Calculated properties

The reaction [C6H6N]* + Ru(cymene)(chd) → [C6H6N]Ru(cymene)* + chd (Ru(cymene)(chd) = (1,3-cyclohexadiene)(p-cymene)ruthenium) at a full inhibitor layer of aniline (bound by aniline → C6H6N* + ½ H2; 4.5 per nm²), less one molecule per cell, on clean TiN(100) surface (10 Pa gas pressure, 1.78 nm² cell) was studied in transition-state theory on r2SCAN+rVV10 (remark: not checked against measurements; a spectator ligand has slipped on or left its metal; an unconfirmed saddle; with estimated vibrations), where its log10 of the fraction of impinging molecules that react at 250 °C equals -23.5.